Simulation summary

With rev-vdW-DF2, we obtain for the reaction Rh(C2H4)2(acac)* → Rh(C2H4)2* + acac* on Rh(211) precovered with 11.2 B per nm² (1.78 nm² cell, acac: acetylacetonate) (remark: this method missed its lab check on clean surfaces' barriers) an activation barrier from the adsorbed reactant of 0.33 eV and an energy of the transition state relative to the gas-phase reactant of -2.41 eV.